{"compound": "Ge_3≡Ge• + SH near the Al2O3/Ge(001) interface", "system": "0.5 Å inside the Ge from interface 2, where its bottom (001) surface meets Al2O3", "method": "r²SCAN", "remark": "one site in one model; this method missed its lab check", "sulfur-hydrogen bond length, charge state 0 [Å]": 1.346, "harmonic S-H stretch wavenumber, charge state 0 [cm-1]": 2638, "anharmonic ν̃(S–H) stretch, charge state 0 [cm-1]": 2535, "harmonic S–D stretching frequency, charge state 0 [cm-1]": 1894, "anharmonic fundamental S–²H stretch wavenumber, charge state 0 [cm-1]": 1841}
{"compound": "ordered Hf0.5Zr0.5O2", "space_group": "No. 7", "system": "La–Y complex (LaHf–YHf), polar orthorhombic phase, Hf and Zr in alternate (001) planes, charge -1, spin 1/2, about C1 symmetry, nucleus: Zr with 7 O at 2.03 to 2.28 Å, 2.07 Å from the atom with the most spin", "method": "DD-PBE0 on HSE06 geometries", "remark": "this charge is never the stable one; the isotropic part is numerically unsure by about 3 MHz; the isotropic part lacks core polarization", "⁹¹Zr Fermi contact term A_iso [MHz]": 14.0}
{"compound": "hydroxyl-terminated wurtzite ZnO(0001) with bridging OH at a surface density of 5.6 nm⁻²", "system": "Cl atom (in ClHOSn; bonded to Sn) of the adsorbed product of the step O-SnCl3* + H2O → O-SnCl2(OH)* + HCl (earlier: SnCl4 binds at O-H and loses Cl as HCl), surface coverage 0.92 nm⁻²", "method": "r2SCAN+rVV10", "remark": "the slab has an unscreened polarization field; the product may have lower forms", "bond length d(Cl-Sn) [Å]": 2.31, "vertical position with respect to the top non-H surface atom prior to adsorption [Å]": 3.6}
{"compound": "1L CuAlP2Se6 (CuInP2S6 prototype)", "system": "uniform polarization reversal at fixed lattice, starting with the dipole pointing up, s is the path length over all atoms", "method": "r2SCAN+rVV10", "remark": "not checked against measurements", "z_cation − z_mid at s = 0.25 Å [Å]": 0.93, "z_cation − z_mid at s = 0.5 Å [Å]": 0.69, "z_cation − z_mid at s = 0.76 Å [Å]": 0.45, "z_cation − z_mid at s = 1.01 Å [Å]": 0.22, "z_cation − z_mid at s = 1.27 Å [Å]": 0.00}
{"compound": "non-crystalline Ga-Zn oxide of metal composition Ga:Zn = 1:1", "system": "O atom (bonded to 2 Ga and 1 Zn; 2.98 Å from the defect) at an O vacancy holding one H (charge +1; as H on metal; the missing O was bonded to 1 Ga and 2 Zn; nearest metals Zn at 1.6 Å, Zn at 1.9 Å, Ga at 2.8 Å, Ga at 3.2 Å and Ga at 3.4 Å)", "method": "r²SCAN", "remark": "such values missed their lab check; a learned potential made the glass; includes a lasting rearrangement of the glass", "¹⁷O quadrupolar coupling constant C_Q [MHz]": -4.04, "electric field gradient asymmetry parameter": 0.89}
{"compound": "AlN(0001) with OH on three of every four top Al atoms and H2O on the fourth, with adsorbed MoO2Cl2", "system": "non-dissociative adsorption, θ = 1.00 nm⁻²", "method": "HSE06-D3//r2SCAN+rVV10", "remark": "not checked against measurements; the slab has an unscreened polarization field; the surface is metastable, as it has a lower form", "ΔE_ads (negative means binding) [eV]": -1.08}
{"compound": "a 3-atom Nb cluster on bare Ge(100), with buckled dimers (p(2×2))", "system": "unreacted with the surface", "method": "rev-vdW-DF2", "remark": "the same calculation in r2SCAN+rVV10 missed its lab check; may include a change of the surface itself; an atom lies within the surface; the flat form isn't level", "E(heaped or upright) − E(flat-lying) [eV]": 0.00}
{"compound": "the aqueous cleavage of the Si-O bond of Si(OH)F2-OH by HF2⁻ with NH4⁺", "system": "3 further explicit waters, etchant at 1 mol/L, its parts already together, associative path", "method": "ωB97M-V/SMD//B3LYP-D4", "remark": "this method missed its lab check; the change with temperature is unreliable", "ΔG‡(80 °C, largest rise from reactants or any earlier minimum) [kJ mol⁻¹]": 36.5, "decadic logarithm of the Eyring–Polanyi rate per bond in s⁻¹ at 80 °C with the pre-formed etchant complex at 1 mol dm⁻³": 7.5}
{"compound": "V_O in amorphous In-Ga-Zn-O (In:Ga:Zn = 1:1:2 at. ratio)", "system": "sample #4, 162 atoms", "method": "DD-PBE0", "remark": "a learned potential made the glass; not checked against measurements", "Ec − E(+2/0), lowest-energy site for each charge state [eV]": 0.44}
{"compound": "As_Ga in the vicinity of the Al2O3/GaAs(001) (As-terminated) interface", "system": "GaAs side of interface 2, 5.2 Å in, lower (001) face of GaAs with As termination against Al2O3, 4 As first neighbours", "method": "HSE", "remark": "one site in one model; this method missed its lab check", "Franck–Condon (vertical) charge transition level, +1 → 0, above the GaAs valence band edge [eV]": 0.78, "structural relaxation energy after vertical charging, q = +1 to q = 0 [eV]": 0.15, "Franck–Condon (vertical) charge transition level, 0 → +1, above the GaAs valence band edge [eV]": 0.48, "structural relaxation energy after vertical charging, q = 0 to q = +1 [eV]": 0.15, "total mass-weighted displacement, +1/0 [amu^½ Å]": 2.5}
{"compound": "Ru(0001), with a quarter layer of O in hcp hollows (2×2)", "system": "gain peak (mostly the C-H stretch of CH bonded to two C and Pt) in the infrared difference spectrum (after less before, reacting groups only, field normal to the surface, 20 cm-1 line width) of the step Pt(MeCp)Me3 → Pt(MeCp)Me2* + Me*, supercell cross-section 1.0 nm²", "method": "r2SCAN+rVV10", "remark": "such values missed their lab check in r2SCAN+rVV10; the product may have lower forms", "wave number (harmonic) [cm-1]": 3232}
{"compound": "wurtzite Al0.67Sc0.33N(0001) thin-film capacitor with its top and bottom Pt(111) electrodes shorted together", "system": "8 cation planes thick, ordered alloy with zigzag chains of the rarer cation, fcc Pt strained to fit the film, single domain, with 1/3 O added for each outermost cation at its top interface, polarized away from the top interface", "method": "LDA on r2SCAN+rVV10 geometries", "remark": "not checked against measurements; an interface reacted; includes any change in the interface's reconstruction", "uncorrected reaction energy for adding oxygen to the stoichiometric interface from O2 at 0 K [eV per O added]": -3.43}
{"compound": "beta-gallium(III) oxide", "space_group": "No. 12", "system": "Be–Hf complex (BeGa–HfGa), charge +1, spin 1/2, on the Ga site with 4 O at a mean 1.84 Å and the Ga site with 6 O at a mean 2.00 Å, about C1 symmetry, nucleus: Ga with 4 O at 1.83 to 1.88 Å, 3.35 Å from the atom with the most spin", "method": "PBEsol on HSE06 geometries", "e²qQ/h for ⁶⁹Ga [MHz]": 20.9, "net spin within the atom's Voronoi cell [electrons]": 0.000}
{"compound": "bixbyite In2O3", "space_group": "Ia-3", "system": "Mn on In's site, C2-symmetric In site, charge +2, 2 unpaired electrons", "method": "HSE", "smallest eigenvalue of the on-site force-constant matrix of Mn [eV/Å²]": 16.6, "Mn self-force constant in the principal direction of intermediate stiffness [eV/Å²]": 18.8, "maximum principal value of the onsite force-constant tensor Φii of the manganese atom [eV/Å²]": 24.3}
{"compound": "HF attack on an InCl2(H2O)-AsH2 cluster representing InAs with In–As bond rupture in aqueous medium", "system": "3 additional explicit water molecules, 1 M etchant, alternative to the lowest pathway found, incoming group binds to the metal first", "method": "LC-ωPBE-D3(BJ)/SMD//B3LYP-D4", "remark": "this method missed its lab check; the vibrations don't confirm a saddle; the metal has fewer neighbors than in many solids, so may react far more easily than its film; the metal may hold too few waters; ωB97M-V's barriers on metals are below measured ones", "ΔG‡(25 °C, largest rise from reactants or any earlier minimum) [kJ mol⁻¹]": 61.2}
{"compound": "Cl at the Σ3 (112)[1-10] CTB in BCC W", "system": "taking the place of tungsten atoms, 2.71 solute atoms per square nanometre", "method": "r2SCAN + Landauer transport", "remark": "this method missed its lab check on pure metals' clean boundaries; may not be converged", "excess specific resistance relative to the clean boundary [fΩ m²]": 0.494, "area-normalized resistance [fΩ m²]": 1.49, "average probability of electron reflection [%]": 55.5, "Landauer conductance per unit area [×10¹⁵ S/m²]": 0.3727}
{"compound": "a-Al2SiO5", "system": "reaction Al-O + H2 → Al-H + H-O of one molecule with one Al-O bond, at one representative 1.87 Å Al–O bond, attacked Al coordinated by 5 O, leaving O by 4 Al at 84°, 123° and 138° to that bond", "method": "PBE0-D3(BJ) on r2SCAN+rVV10 geometries", "remark": "a learned potential made the glass", "calculated zone-centre energy gap of the cell prior to the molecule's arrival [eV]": 6.47, "calculated cell bandgap at the Γ point with the molecule adjacent, prior to reaction [eV]": 6.56, "calculated supercell bandgap at the Γ point in the transition state [eV]": 5.69, "calculated HOMO–LUMO gap of the product cell at Γ [eV]": 6.62}
{"compound": "an extra B atom in amorphous Pd80Si20", "system": "relaxed from the largest voids, mean over sites", "method": "PBEsol on r2SCAN geometries", "remark": "not checked against measurements; a learned potential made the glass", "E_sol vs. bulk B [eV]": -0.45, "solution energy at the saddle point of the lowest-barrier hop, relative to bulk B [eV]": 0.17}
{"compound": "Ni-doped Σ7 (321)[-111] symmetric tilt grain boundary of fcc Cu", "system": "taking the place of copper atoms, 1.05 solute atoms per square nanometre", "method": "r2SCAN + Landauer transport", "remark": "this method missed its lab check on pure metals' clean boundaries; the solute hardly binds there; the solute's site lies off the boundary plane; may not be converged", "excess specific resistance relative to the clean boundary [fΩ m²]": 0.012, "area-normalized resistance [fΩ m²]": 0.169, "average probability of electron reflection [%]": 16.2, "Landauer conductance per unit area [×10¹⁵ S/m²]": 0.9591}
{"compound": "non-crystalline In-Zn oxide of metal composition In:Zn = 1:1", "system": "Zn atom (bonded to 4 O; 3.87 Å from the defect) at an O vacancy (charge 0; the missing O was bonded to 4 In; nearest metals In at 1.4 Å, In at 2.0 Å, In at 2.4 Å, In at 2.5 Å and Zn at 3.3 Å)", "method": "r²SCAN", "remark": "not checked against measurements; a learned potential made the glass; with the core hole its sign may differ", "Zn 1s binding energy shift in the initial-state approximation, relative to the Zn mean in the pristine film [eV]": -0.15, "Zn 1s binding energy shift in the initial-state approximation, relative to the same atom without the defect [eV]": 0.03}
{"compound": "amorphous indium gallium zinc oxide with an atomic ratio of In:Ga:Zn = 1:3:2", "system": "interstitial H (charge 0; as H on metal; nearest metals Zn at 1.8 Å, Ga at 2.4 Å, Ga at 2.6 Å, Ga at 3.1 Å and Ga at 3.3 Å)", "method": "HSE", "remark": "not checked against measurements; a learned potential made the glass", "energy above the mean of the adjacent charge states, positive if this form is never stable, only the hydride counted at -1 [eV]": 2.14}
{"compound": "a-SiC:H with 42 at.% H (modeled as Si40C44H60)", "system": "reaction Si-H + H2S → Si-SH + H2 of one molecule with one Si-H bond, cleavage of one typical 1.49 Å bond between the attacked Si (bonded to 2 H, 2 C) and H (bonded to 1 Si)", "method": "r2SCAN on r2SCAN+rVV10 geometries", "remark": "the same calculation in r2SCAN+rVV10 missed its lab check on reaction energies; the glass is a bond-switching model", "reaction energy E_rxn (w.r.t. the isolated molecule and bare glass, by-product outgassed, negative if downhill) [eV]": 0.49}
{"compound": "non-crystalline In-Ga oxide of metal composition In:Ga = 2:1", "system": "O atom (bonded to 1 In and 2 Ga; 3.75 Å from the defect) at an O vacancy (charge 0; the missing O was bonded to 2 In and 1 Ga; nearest metals Ga at 1.6 Å, In at 1.9 Å, In at 2.6 Å, Ga at 3.1 Å and In at 3.6 Å)", "method": "r²SCAN", "remark": "such values missed their lab check; a learned potential made the glass; the sign means little, as η is near 1", "¹⁷O quadrupolar coupling constant C_Q [MHz]": -4.39, "electric field gradient asymmetry parameter": 0.99}
{"compound": "non-crystalline In-Ga oxide of metal composition In:Ga = 3:1", "system": "O atom (bonded to 2 In and 1 Ga; 3.06 Å from the defect) at interstitial H (charge +1; as a hydroxyl; nearest metals Ga at 2.2 Å, In at 2.6 Å, In at 3.0 Å, Ga at 3.1 Å and In at 3.2 Å)", "method": "HSE06 on r2SCAN geometries", "remark": "such values missed their lab check; a learned potential made the glass", "¹⁷O quadrupolar coupling constant C_Q [MHz]": 5.62}